Calculated properties

Q: What does DFT-r2SCAN give for W_{Nb} in tetragonal vanadium niobium oxide VNbO4 (I41md) (doped with 25% tungsten)?
A: The mean density of states in a window of roughly ±0.4 eV centred on E_F is 0.239 states/eV per atom, the spin polarization near the Fermi level is 92.34 %, the total magnetic moment per cell is 9 μB and the maximum local spin moment is 1.607 μB.

Q: What does DFT-PBEsol give for neutral Pt_{Ni} (site 2 of 3) in monoclinic nickel platinum silicide Ni3PtSi4 (Pm) (32 atoms/cell)?
A: The mean density of states in a window of roughly ±0.4 eV centred on E_F is 0.273 states/eV per atom.

Q: What does DFT-PBEsol give for monoclinic intermetallic Co2AgPd (P2/m)?
A: The mean density of states in a window of roughly ±0.4 eV centred on E_F is 1.201 states/eV per atom, the spin polarization near the Fermi level is -76.19 %, the maximum local spin moment is 1.832 μB and the E_mix (ref. CoAg and CoPd, both R-3m) is 18.70 meV atom⁻¹.

Task: estimate the DFT (LDA) result for Ta_{Nb} in orthorhombic zirconium niobium molybdenum nitride Zr2NbMoN4 (Pmm2) (1 out of 4).
Answer: mean density of states in a window of roughly ±0.4 eV centred on E_F 0.384 states/eV per atom